Simulation summary

According to hybrid DFT (HSE06), VSe2 (Cmce) has a theoretical band-gap energy of 0.70 eV.

According to DFT (r2SCAN), La3Rh2Zn4 (C2/m) has an ε1 at 633 nm of -4.0 and an absorptive part ε2 of the complex permittivity for 633 nm light of 14.

At the r2SCAN+rVV10 level, orthorhombic BiPtTe (#31) shows a n(Bi 6s) per atom summed over filled states of 1.9, a Bi 6s-band center vs. EF (occupied states) of -11.32 eV, a n(Bi 6p) per atom summed over filled states of 3.0, a Bi 6p-band center vs. EF (occupied states) of -3.68 eV, a n(Pt 5d) per atom summed over filled states of 9.0 and a Pt 5d-band center vs. EF (occupied states) of -3.85 eV.

At the DFT (r2SCAN) level, orthorhombic LaMgNiAl (#38) shows a modulus of rigidity (G) of 37.4 GPa, a Young's modulus E of 94.2 GPa, a Poisson's ratio ν of 0.26, a volumetric mass density of 5.05 g/cc, a hydrostatic bulk modulus of 64.6 GPa and a Ranganathan–Ostoja-Starzewski anisotropy index of 0.56.